{"compound": "rhombohedral Mg₄VO₅", "space_group": "R3̄m", "system": "temperature: 300", "method": "Boltzmann equation in r2SCAN+U", "remark": "without scattering by spins", "average lattice thermal conductivity at 300 K (r2SCAN+U) [W/(m·K)]": 27.5, "lattice thermal conductivity along the least conductive direction at 300 K (BTE, r2SCAN+U) [W/(m·K)]": 19.05}
{"compound": "monoclinic Co₃Mn₇O₁₁", "space_group": "P2₁", "system": "temperature: 300", "method": "Boltzmann equation in r2SCAN+U", "remark": "without scattering by spins", "average lattice thermal conductivity at 300 K (r2SCAN+U) [W/(m·K)]": 3.26, "lattice thermal conductivity along the least conductive direction at 300 K (BTE, r2SCAN+U) [W/(m·K)]": 2.76, "κ_lat anisotropy ratio (max/min) at 300 K from BTE calculations using r2SCAN with a Hubbard U correction": 1.52}
{"compound": "monoclinic Cu₂Ta₃NbO₁₁", "space_group": "Cc", "system": "temperature: 300", "method": "Boltzmann equation in r2SCAN+U", "average lattice thermal conductivity at 300 K (r2SCAN+U) [W/(m·K)]": 2.12, "average frequency-normalised phonon broadening at 300 K at the r2SCAN+U level [%]": 3.1, "proportion of κ_lat due to intermode phonon tunnelling at 300 K (Boltzmann transport, r²SCAN+U) [%]": 32.18}
{"compound": "tetragonal Mg₃VO₄", "space_group": "I4/mmm", "system": "temperature: 300", "method": "Boltzmann equation in r2SCAN+U", "remark": "without scattering by spins", "average lattice thermal conductivity at 300 K (r2SCAN+U) [W/(m·K)]": 40.3, "lattice thermal conductivity along the least conductive direction at 300 K (BTE, r2SCAN+U) [W/(m·K)]": 37.69, "κ_lat anisotropy ratio (max/min) at 300 K from BTE calculations using r2SCAN with a Hubbard U correction": 1.11}
{"compound": "tetragonal CuBeO₂", "space_group": "P4₂/mmc", "system": "temperature: 300", "method": "Boltzmann equation in r2SCAN+U", "remark": "without scattering by spins", "average lattice thermal conductivity at 300 K (r2SCAN+U) [W/(m·K)]": 71.1, "lattice thermal conductivity along the least conductive direction at 300 K (BTE, r2SCAN+U) [W/(m·K)]": 44.59, "κ_lat anisotropy ratio (max/min) at 300 K from BTE calculations using r2SCAN with a Hubbard U correction": 1.89}
{"compound": "rhombohedral Mg₄NiO₅", "space_group": "R3̄m", "system": "temperature: 300", "method": "Boltzmann equation in r2SCAN+U", "remark": "without scattering by spins", "average lattice thermal conductivity at 300 K (r2SCAN+U) [W/(m·K)]": 19.6}
{"compound": "orthorhombic iron antimonate", "space_group": "Cmmm", "system": "temperature: 300", "method": "Boltzmann equation in r2SCAN+U", "remark": "without scattering by spins", "average lattice thermal conductivity at 300 K (r2SCAN+U) [W/(m·K)]": 29.2, "lattice thermal conductivity along the least conductive direction at 300 K (BTE, r2SCAN+U) [W/(m·K)]": 18.18, "κ_lat anisotropy ratio (max/min) at 300 K from BTE calculations using r2SCAN with a Hubbard U correction": 2.30}
{"compound": "orthorhombic CuPtO₂", "space_group": "Pmna", "system": "temperature: 300", "method": "Boltzmann equation in r2SCAN+U", "remark": "without scattering by spins", "average lattice thermal conductivity at 300 K (r2SCAN+U) [W/(m·K)]": 52.0, "lattice thermal conductivity along the least conductive direction at 300 K (BTE, r2SCAN+U) [W/(m·K)]": 42.42, "κ_lat anisotropy ratio (max/min) at 300 K from BTE calculations using r2SCAN with a Hubbard U correction": 1.36}
{"compound": "Nd3Ni2TaO9", "space_group": "P21/c", "method": "Boltzmann equation in r2SCAN+U", "remark": "without scattering by spins", "average lattice thermal conductivity at 300 K (r2SCAN+U) [W/(m·K)]": 3.20}
{"compound": "rhombohedral NiMo(BO₃)₂", "space_group": "R3̄", "system": "temperature: 300", "method": "Boltzmann equation in r2SCAN+U", "remark": "without scattering by spins", "average lattice thermal conductivity at 300 K (r2SCAN+U) [W/(m·K)]": 17.7, "lattice thermal conductivity along the least conductive direction at 300 K (BTE, r2SCAN+U) [W/(m·K)]": 15.18, "κ_lat anisotropy ratio (max/min) at 300 K from BTE calculations using r2SCAN with a Hubbard U correction": 1.25}
{"compound": "tetragonal ordered W₀.₅Mo₀.₅O₂", "space_group": "I4₁md", "system": "temperature: 300", "method": "Boltzmann equation in r2SCAN+U", "remark": "without scattering by spins", "average lattice thermal conductivity at 300 K (r2SCAN+U) [W/(m·K)]": 26.9, "lattice thermal conductivity along the least conductive direction at 300 K (BTE, r2SCAN+U) [W/(m·K)]": 25.42, "κ_lat anisotropy ratio (max/min) at 300 K from BTE calculations using r2SCAN with a Hubbard U correction": 1.18}
{"compound": "cubic tungsten dioxide", "space_group": "Fm3̄m", "system": "temperature: 300", "method": "Boltzmann equation in r2SCAN+U", "remark": "without scattering by spins", "average lattice thermal conductivity at 300 K (r2SCAN+U) [W/(m·K)]": 45.2, "lattice thermal conductivity along the least conductive direction at 300 K (BTE, r2SCAN+U) [W/(m·K)]": 45.19, "κ_lat anisotropy ratio (max/min) at 300 K from BTE calculations using r2SCAN with a Hubbard U correction": 1.00}
{"compound": "cubic Ni₆PtO₈", "space_group": "Fm3̄m", "system": "temperature: 300", "method": "Boltzmann equation in r2SCAN+U", "remark": "without scattering by spins", "average lattice thermal conductivity at 300 K (r2SCAN+U) [W/(m·K)]": 17.3, "lattice thermal conductivity along the least conductive direction at 300 K (BTE, r2SCAN+U) [W/(m·K)]": 17.28, "κ_lat anisotropy ratio (max/min) at 300 K from BTE calculations using r2SCAN with a Hubbard U correction": 1.00}
{"compound": "zircon lutetium orthovanadate", "system": "temperature: 300", "method": "Boltzmann equation in r2SCAN+U", "average lattice thermal conductivity at 300 K (r2SCAN+U) [W/(m·K)]": 6.80, "lattice thermal conductivity along the least conductive direction at 300 K (BTE, r2SCAN+U) [W/(m·K)]": 6.45, "κ_lat anisotropy ratio (max/min) at 300 K from BTE calculations using r2SCAN with a Hubbard U correction": 1.17, "r2SCAN+U BTE mode-averaged phonon linewidth normalized by frequency at 300 K [%]": 2.30, "proportion of κ_lat due to intermode phonon tunnelling at 300 K (Boltzmann transport, r²SCAN+U) [%]": 5.00, "experiment": "thermal conductivity = 9.77 W/(m K) (zircon type, along c)"}
{"compound": "rhombohedral WBO₃", "space_group": "R3̄c", "system": "temperature: 300", "method": "Boltzmann equation in r2SCAN+U", "remark": "without scattering by spins", "average lattice thermal conductivity at 300 K (r2SCAN+U) [W/(m·K)]": 35.3, "lattice thermal conductivity along the least conductive direction at 300 K (BTE, r2SCAN+U) [W/(m·K)]": 33.61, "κ_lat anisotropy ratio (max/min) at 300 K from BTE calculations using r2SCAN with a Hubbard U correction": 1.07}
{"compound": "monoclinic Tl₅V₃O₁₂", "space_group": "C2/c", "system": "temperature: 300", "method": "Boltzmann equation in r2SCAN+U", "average lattice thermal conductivity at 300 K (r2SCAN+U) [W/(m·K)]": 0.69, "lattice thermal conductivity along the least conductive direction at 300 K (BTE, r2SCAN+U) [W/(m·K)]": 0.60, "κ_lat anisotropy ratio (max/min) at 300 K from BTE calculations using r2SCAN with a Hubbard U correction": 1.31, "r2SCAN+U BTE mode-averaged phonon linewidth normalized by frequency at 300 K [%]": 7.45, "proportion of κ_lat due to intermode phonon tunnelling at 300 K (Boltzmann transport, r²SCAN+U) [%]": 61.17}
{"compound": "tetragonal MgCoMnF₆", "space_group": "P4₂nm", "system": "temperature: 300", "method": "Boltzmann equation in r2SCAN+U", "remark": "without scattering by spins", "average lattice thermal conductivity at 300 K (r2SCAN+U) [W/(m·K)]": 7.10, "lattice thermal conductivity along the least conductive direction at 300 K (BTE, r2SCAN+U) [W/(m·K)]": 6.63, "κ_lat anisotropy ratio (max/min) at 300 K from BTE calculations using r2SCAN with a Hubbard U correction": 1.20}
{"compound": "Pb8Cu2O9", "space_group": "P1", "system": "temperature: 300", "method": "Boltzmann equation in r2SCAN+U", "average lattice thermal conductivity at 300 K (r2SCAN+U) [W/(m·K)]": 0.68, "lattice thermal conductivity along the least conductive direction at 300 K (BTE, r2SCAN+U) [W/(m·K)]": 0.32, "κ_lat anisotropy ratio (max/min) at 300 K from BTE calculations using r2SCAN with a Hubbard U correction": 3.19, "r2SCAN+U BTE mode-averaged phonon linewidth normalized by frequency at 300 K [%]": 6.67, "proportion of κ_lat due to intermode phonon tunnelling at 300 K (Boltzmann transport, r²SCAN+U) [%]": 40.97}
{"compound": "monoclinic Na₂PbNiO₄", "space_group": "C2/c", "system": "temperature: 300", "method": "Boltzmann equation in r2SCAN+U", "remark": "without scattering by spins", "average lattice thermal conductivity at 300 K (r2SCAN+U) [W/(m·K)]": 3.81, "lattice thermal conductivity along the least conductive direction at 300 K (BTE, r2SCAN+U) [W/(m·K)]": 3.65, "κ_lat anisotropy ratio (max/min) at 300 K from BTE calculations using r2SCAN with a Hubbard U correction": 1.12}
{"compound": "orthorhombic ZnFeGaO₄", "space_group": "Imma", "system": "temperature: 300", "method": "Boltzmann equation in r2SCAN+U", "remark": "without scattering by spins", "average lattice thermal conductivity at 300 K (r2SCAN+U) [W/(m·K)]": 19.8, "lattice thermal conductivity along the least conductive direction at 300 K (BTE, r2SCAN+U) [W/(m·K)]": 19.55, "κ_lat anisotropy ratio (max/min) at 300 K from BTE calculations using r2SCAN with a Hubbard U correction": 1.04}
{"compound": "monoclinic Co₄Mn₅O₁₀", "space_group": "Cc", "system": "temperature: 300", "method": "Boltzmann equation in r2SCAN+U", "remark": "without scattering by spins", "average lattice thermal conductivity at 300 K (r2SCAN+U) [W/(m·K)]": 4.56, "lattice thermal conductivity along the least conductive direction at 300 K (BTE, r2SCAN+U) [W/(m·K)]": 3.60, "κ_lat anisotropy ratio (max/min) at 300 K from BTE calculations using r2SCAN with a Hubbard U correction": 1.67}
{"compound": "Cu4O3", "space_group": "I41/amd", "system": "temperature: 300", "method": "Boltzmann equation in r2SCAN+U", "remark": "without scattering by spins", "average lattice thermal conductivity at 300 K (r2SCAN+U) [W/(m·K)]": 13.7, "lattice thermal conductivity along the least conductive direction at 300 K (BTE, r2SCAN+U) [W/(m·K)]": 9.88, "κ_lat anisotropy ratio (max/min) at 300 K from BTE calculations using r2SCAN with a Hubbard U correction": 1.59}
{"compound": "rhombohedral MgNiO₂", "space_group": "R3̄m", "system": "temperature: 300", "method": "Boltzmann equation in r2SCAN+U", "remark": "without scattering by spins", "average lattice thermal conductivity at 300 K (r2SCAN+U) [W/(m·K)]": 25.8, "lattice thermal conductivity along the least conductive direction at 300 K (BTE, r2SCAN+U) [W/(m·K)]": 22.66, "κ_lat anisotropy ratio (max/min) at 300 K from BTE calculations using r2SCAN with a Hubbard U correction": 1.21}
{"compound": "monoclinic lithium nickel oxide", "space_group": "C2/m", "system": "temperature: 300", "method": "Boltzmann equation in r2SCAN+U", "remark": "without scattering by spins", "average lattice thermal conductivity at 300 K (r2SCAN+U) [W/(m·K)]": 15.6, "lattice thermal conductivity along the least conductive direction at 300 K (BTE, r2SCAN+U) [W/(m·K)]": 5.67, "κ_lat anisotropy ratio (max/min) at 300 K from BTE calculations using r2SCAN with a Hubbard U correction": 4.95}